compound & space group & system & theory & result & lab value \\
\hline
CsYSeTe & R3m & keeping the CsAcSeTe lattice & DFT-HSE06 & theoretical smallest direct gap 2.896 eV & - \\
Mg2SiO4 & Fd-3m & -1.5% uniaxial strain along [111] & DD-RSH-CAM & theoretical smallest direct gap 9.252 eV & unstrained Mg2SiO4 (forsterite, Pnma): band gap 8.4 eV (single crystal) \\
KTaF6 & R-3m & - & DFT-HSE06 & theoretical smallest direct gap 8.352 eV; harmonic mean of the directional hole effective masses 3.603 m0 & - \\
B3P2Sb & P3m1 & +1.5% biaxial (0001) strain at constant perpendicular cell length & DFT-HSE06 & theoretical smallest direct gap 2.115 eV & - \\
Na2AgSb & Cmcm & - & AM05 & theoretical smallest direct gap 0.645 eV & - \\
Ru3As7P5 & P1 & ε = +3% along [010], all other strain components zero & PBE0 & theoretical smallest direct gap 2.348 eV & - \\
Ca4N2HI & R-3m & - & HISS & theoretical smallest direct gap 3.696 eV & - \\
InAl2NP2 & I-4m2 & ε = -4.5% along [001], all other strain components zero & TPSSh & theoretical smallest direct gap 1.266 eV & - \\